{"compound": "Al impurity at the (20-21) symmetric tilt boundary with [1-210] tilt axis in hexagonal close-packed Ru", "system": "A = 0.72 nm² per solute", "method": "PBEsol", "remark": "the same calculation in r2SCAN missed its lab check", "segregation energy from a substitutional site in bulk Ru (negative if bound) (most stable site) [eV]": -0.63}
{"compound": "one Y atom on free-standing graphene with a six-atom hole (one ring) whose 6 rim atoms are replaced by O", "system": "where it lands", "method": "r2SCAN+rVV10", "remark": "the spin state depends on the k-mesh", "Hirshfeld moment of Y [μB]": 1.41, "net spin moment [μB]": 1.7}
{"compound": "low-density amorphous InGaZnO4 (5.53 g/cm³)", "system": "O atom (bonded to 3 In and 1 Zn; 3.91 Å from the defect) at an O vacancy holding one H (charge +1; as H on metal; the missing O was bonded to 4 In; nearest metals In at 2.2 Å, In at 2.3 Å, In at 2.5 Å, In at 2.5 Å and Ga at 3.5 Å)", "method": "LAK on r2SCAN geometries", "remark": "such values missed their lab check; a learned potential made the glass", "quadrupole coupling C_Q of ¹⁷O [MHz]": -2.24}
{"compound": "gaseous GeEt⁻", "system": "triplet, anion of: ethylgermanium", "method": "ωB97X-D3(BJ)", "zero-point energy [eV]": 1.730, "lowest harmonic wavenumber [cm-1]": 216, "highest harmonic wavenumber [cm-1]": 3094}
{"compound": "a-InGaZnO (In:Ga:Zn = 3:1:1)", "system": "O atom (bonded to 2 In and 2 Ga; 2.77 Å from the defect) at interstitial H (charge -1; as H on metal; nearest metals Zn at 1.7 Å, In at 1.9 Å, In at 3.0 Å, In at 3.3 Å and Ga at 3.4 Å)", "method": "r2SCAN", "remark": "not checked against measurements; a learned potential made the glass; usually not the lowest form at this charge; without the cell's charged background, about 0.2 eV higher per unit of positive charge; with the core hole its sign may differ", "initial-state O 1s binding-energy shift (relative to its element's mean in the defect-free film) [eV]": -0.02, "initial-state O 1s binding-energy shift (relative to the same atom without the defect) [eV]": 0.03}
{"compound": "clean GaN(10-10)", "system": "band of the bend of NH bonded to three Ga (2 modes per cell) at the reacting site after the step H2O(g) → OH* + H* (at two bonded surface atoms (bare Ga and bare N)), cell area 1.3 nm²", "method": "PBEsol", "remark": "not checked against measurements; the product may have lower forms", "infrared intensity (per cell, field normal to the surface) [km/mol]": 20}
{"compound": "Si(110):Cl", "system": "neutral As atom on Si's site, 1.25 nm² surface cell", "method": "r2SCAN+rVV10", "remark": "includes the strain of a crowded layer", "mean length of the As atom's bonds to the host (in the top atomic layer) [Å]": 2.42, "mean length of the As atom's bonds to the host (in the second atomic layer) [Å]": 2.40, "mean length of the As atom's bonds to the host (in the third atomic layer) [Å]": 2.43, "mean length of the As atom's bonds to the host (in the fourth atomic layer) [Å]": 2.43, "mean length of the As atom's bonds to the host (in the sixth atomic layer) [Å]": 2.43, "mean length of the As atom's bonds to the host (in the top atomic layer, without that site's Cl) [Å]": 2.37}
{"compound": "SiO2/GaN system (polar GaN orientations)", "system": "Ga atom (bonded to 4 N at 1.92 to 1.99 Å; 1.3 Å into the GaN from the interface at the N face (000-1) of GaN) in a stack", "method": "PBEsol ΔSCF on HSE06 geometries", "remark": "atoms' shifts narrowly missed their lab check; one small model of the interface", "core-level Ga 2p binding-energy shift (relative to the mean line inside the GaN) [eV]": 0.19, "initial-state part of the Ga 2p shift (relative to the mean line inside the GaN) [eV]": 0.05, "final-state (screening) part of the Ga 2p shift (relative to the mean line inside the GaN) [eV]": 0.14}
{"compound": "gas-phase ion-pair dissociation e⁻ + SnHCl → SnH⁺ + Cl⁻ + e⁻", "method": "PBE0-D3(BJ)//ωB97X-D3(BJ)", "remark": "not checked against measurements", "thermochemical threshold energy at 0 K [eV]": 7.68}
{"compound": "the gas-phase reaction RuCp2 + HF → RuCpF + CpH", "method": "ωB97M(2)//PBE0-D3(BJ)", "remark": "not checked against measurements; the saddle lies below the separated products; the barrier from the reactants' complex may be much higher", "activation enthalpy at 298 K (one step, from separated reactants) [kJ/mol]": 193.5}
{"compound": "gaseous MoCl3(NEtMe)⁺", "system": "cation of: trichloro(ethylmethylamido)molybdenum", "method": "ωB97M-V//ωB97X-D3(BJ)", "ground-state spin multiplicity": 2}
{"compound": "wurtzite ZnO", "space_group": "P63mc", "system": "ruthenium at the zinc position, charge +1, spin 5/2, about C3v symmetry, nucleus: Ru with 4 O at 2.04 to 2.05 Å, part of the defect and with the most spin", "method": "r2SCAN on HSE06 geometries", "remark": "not checked against measurements", "quadrupole coupling eQVzz/h of ¹⁰¹Ru [MHz]": 15.1}
{"compound": "Ta(NH2)F2 adsorbed on the nitrogen-terminated (10-11) face of epsilon-phase TaN", "method": "rev-vdW-DF2", "shortest bond from adsorbate Ta to surface N [Å]": 2.01, "shortest bond from adsorbate Ta to surface Ta [Å]": 2.86, "shortest bond from adsorbate F to surface Ta [Å]": 2.25, "shortest bond from adsorbate N to surface Ta [Å]": 2.16, "longest Ta-F bond length within the adsorbate [Å]": 2.08, "Ta-N bond length within the adsorbate [Å]": 2.16}
{"compound": "an isolated pair of neutral As and Re atoms", "system": "lowest electronic state found, head-on collision, by centre-of-mass energy", "method": "scalar-relativistic ωB97M-V", "remark": "not checked against measurements", "distance of closest approach (at 1000 eV) [Å]": 0.671, "distance of closest approach (at 3000 eV) [Å]": 0.4965}
{"compound": "the gas-phase ion-pair formation e⁻ + Si(iPr)F2 → Si(iPr)F⁺ + F⁻ + e⁻", "method": "r2SCAN-D4//ωB97X-D3(BJ)", "remark": "not checked against measurements", "thermochemical threshold energy at 0 K [eV]": 10.18}
{"compound": "clean Cu(100)", "system": "ordered monolayer of the carboxylic acid C11H5F17O2 (R-COOH → RCOO* + ½ H2, R = 1H,1H,2H,2H-perfluorodecyl), 1-molecule cell, 2.63 molecules/nm²", "method": "BEEF-vdW on rev-vdW-DF2 geometries", "remark": "not checked against measurements", "reaction energy per molecule (from the uncoated surface and the gas, negative if favourable) [eV]": -1.44, "work function of the uncoated surface [eV]": 4.74}
{"compound": "a-InGaZnO (In:Ga:Zn = 1:3:2)", "system": "Ga atom (bonded to 5 O at 1.87 to 2.22 Å), quenched sample no. 2, free of defects", "method": "r2SCAN", "remark": "such values missed their lab check; a learned potential made the glass", "quadrupole coupling C_Q of ⁷¹Ga [MHz]": 38.8, "field-gradient asymmetry η": 0.30}
{"compound": "ZrB2", "space_group": "P6/mmm", "system": "tungsten at the zirconium position, element-rich limits at μi = μi(pure element) or where a vacancy formation energy reaches zero, other compounds neglected", "method": "r2SCAN", "remark": "not checked against measurements; may not be converged with the cell's size", "solution energy (Zr-rich, W from bulk W) [eV]": 2.94, "solution energy (B-rich, W from bulk W) [eV]": -0.26}
{"compound": "Si0.5Ge0.5(100)-(2×1), with one Cl on each dimer atom", "system": "PCl3 adsorbed, 1.22 nm² cell", "method": "r2SCAN+rVV10", "remark": "one random arrangement of the alloy", "change in the cell's dipole moment on adsorption (positive if its positive end points outward) [e Å]": -0.15, "zero-point correction to the adsorption energy [eV]": 0.01, "harmonic entropy of adsorption (250 °C, 1 bar) [J/(mol K)]": -149}
{"compound": "second intermediate in the aqueous cleavage of the Si-O bond of Si(OH)2F-OSi(OH)3 (a cluster model of SiO2) by acid hydrolysis with H3O⁺", "system": "3 further explicit waters, etchant at 1 mol/L, associative path; at this point: adduct", "method": "ωB97M-V/SMD//B3LYP-D4", "Si-O Wiberg bond order (bond to the leaving group)": 0.55, "intrinsic atomic orbital charge on the central Si [e]": 1.94, "intrinsic atomic orbital charge on the leaving O [e]": -1.04}
{"compound": "the gas-phase dissociative ionization e⁻ + Au(OH) → Au + OH⁺ + 2 e⁻", "method": "r2SCAN-D4//ωB97X-D3(BJ)", "remark": "not checked against measurements", "thermochemical threshold energy at 0 K [eV]": 15.48}
{"compound": "polar orthorhombic HfO2", "space_group": "Pca21", "system": "gold interstitial", "method": "r2SCAN", "remark": "the guest may have taken a host atom's site; this charge state isn't settled", "Bader charge of the Au atom (defect charge -3) [e]": -1.02}
{"compound": "amorphous SiO2 with 4.1 OH per nm²", "system": "reaction O-H* + Si(NCO)4 → O-Si(NCO)3* + HNCO, 1.45 nm² cell, gas at 10 Pa", "method": "transition-state theory on HSE06-D3(BJ)//r2SCAN+rVV10", "remark": "not checked against measurements; one patch of a glass that a learned potential made; the slab has a lower form", "Arrhenius activation energy of desorption of the gaseous product (250 °C) [eV]": 0.48, "log10 of the rate constant of desorption of the gaseous product in s⁻¹ (250 °C)": 12.2}
{"compound": "bixbyite In2O3", "system": "copper at the indium position, neutral defect with 2 unpaired electrons at the In(S6) site", "method": "r2SCAN", "distance from Cu to O (the 6 nearest O) [Å]": 2.07, "stretching force constant between Cu and O (the 6 nearest O) [eV/Å²]": 1.8}
{"compound": "Ti on Hf's site in free-standing monolayer 1T-HfS2", "method": "r2SCAN+rVV10", "remark": "such values missed their lab check", "transition level above valence band (-1/-2) [eV]": 2.15, "transition level below conduction band (-1/-2) [eV]": -0.52, "transition level relative to the vacuum level (-1/-2) [eV]": -4.56}
{"compound": "Ge-Ge bond cleavage in Ge(GeH3)(OH)2-GeH3 (a cluster model of germanium) by NH2O⁻ in aqueous solution", "system": "microsolvated by 3 extra waters, 1 mol/L etchant, associative route", "method": "r2SCAN-D4/SMD//B3LYP-D4", "remark": "this method missed its lab check; ωB97M-V's barriers for Ge and SiGe are far above those from measured etch rates", "Gibbs energy barrier at 25 °C (largest rise from the reactants or any minimum reached first) [kJ/mol]": 66.3, "log10 of the Eyring rate per bond in s⁻¹ (25 °C, 1 mol/L of etchant)": 1.2}
{"compound": "C–Tl pair (neutral atoms, isolated)", "system": "interaction energy as a fraction of the bare internuclear repulsion, lowest state identified", "method": "scalar-relativistic r2SCAN", "remark": "not checked against measurements; lacks spin-orbit coupling, which matters here", "screening function (1.4 Å apart)": 0.00153, "screening function (1.5 Å apart)": 0.000841, "screening function (1.6 Å apart)": 0.000361, "screening function (1.8 Å apart)": -0.000324, "screening function (2 Å apart)": -0.000721}
{"compound": "Si3Ge (P-4m2) with Sb on 0.694% of the Si sites (2.5×10²⁰ cm⁻³)", "system": "ordered alloy, periodic array of neutral dopants, site beside 2 Si and 2 Ge, at the undoped r2SCAN lattice, site symmetry mm2, no spin-orbit coupling", "method": "LAK on r2SCAN geometries", "remark": "the same calculation in HSE06 missed its lab check; another form is close in energy, and other methods may prefer it", "optical effective mass along c (undoped host with as many electrons in rigid bands) [m_e]": 0.359, "optical effective mass perpendicular to c (undoped host with as many electrons in rigid bands) [m_e]": 0.515}
{"compound": "SiO adsorbed on Si-terminated CoSi2(111)", "method": "detailed balance with unit sticking on RPBE//rev-vdW-DF2", "remark": "the same calculation in rev-vdW-DF2 missed its lab check on binding energies", "log10 of the desorption rate constant in s⁻¹ (200 °C)": -3.2, "log10 of the desorption rate constant in s⁻¹ (300 °C)": 0.3, "log10 of the desorption rate constant in s⁻¹ (400 °C)": 2.7}
{"compound": "cyclo[C(CH2CH3)CH2CH2CH2CH]* ⟶ cyclo[C(CH2CH3)CH2CH2CHCH]* + H* on RuAl(100) with Al termination", "method": "harmonic transition-state theory on rev-vdW-DF2", "remark": "this method missed its lab check on barriers", "log10 of the forward rate constant in s⁻¹ (200 °C)": 4.8, "log10 of the forward rate constant in s⁻¹ (300 °C)": 6.2, "log10 of the forward rate constant in s⁻¹ (400 °C)": 7.3, "log10 of the backward rate constant in s⁻¹ (300 °C, per site at unit coverages)": 6.1, "log10 of the reaction probability per collision from the gas (300 °C)": -3.2}
{"compound": "NO on Al-terminated theta-CuAl2(001)", "system": "surface cell area 1.46 nm²", "method": "rev-vdW-DF2", "remark": "the surface itself rearranges; lies above a mixture of thinner and denser layers in rev-vdW-DF2", "work function (4.1 per nm²) [eV]": 4.88, "mean Bader charge per adsorbate (4.1 per nm²) [e]": -2.49}
{"compound": "Al3Sc", "space_group": "Pm-3m", "system": "vacancy-assisted ruthenium migration, replacing aluminum, with an aluminum-site vacancy as its partner", "method": "r2SCAN", "remark": "this method missed its lab check", "activation energy of diffusion at a fixed vacancy concentration [eV]": 2.05}